First-principles data

When O incorporated on the As sublattice (OAs) in cubic AsB (F-43m) (charge state +1, O relaxed off-center) is calculated with HSE06 (remark: from a small supercell, whose images affect the defect strongly), the distance from O to B (the 2 nearest B among the neighbors of O and of its starting site) is 1.48 Å, the stretching force constant between O and B (the 2 nearest B among the neighbors of O and of its starting site) is 11.5 eV/Å², the distance from O to B (the 3rd to 4th nearest B among the neighbors of O and of its starting site) is 2.77 Å and the stretching force constant between O and B (the 3rd to 4th nearest B among the neighbors of O and of its starting site) is -1.4 eV/Å².
We ran HSE06 on O incorporated on the P sublattice (OP) in zincblende BP (charge state q = 0, spin S = 1/2) (remark: from a small supercell, whose images affect the defect strongly) and found that its distance from O to B (the 3 nearest B) is 1.63 Å, its stretching force constant between O and B (the 3 nearest B) is 2.6 eV/Å², its distance from O to B (the 4th nearest B) is 2.68 Å and its stretching force constant between O and B (the 4th nearest B) is 0.7 eV/Å².
When O incorporated on the N sublattice (ON) in c-BN (charge state +1) is calculated with PBEsol, the distance from O to B (the 4 nearest B) is 1.64 Å and the stretching force constant between O and B (the 4 nearest B) is -0.1 eV/Å².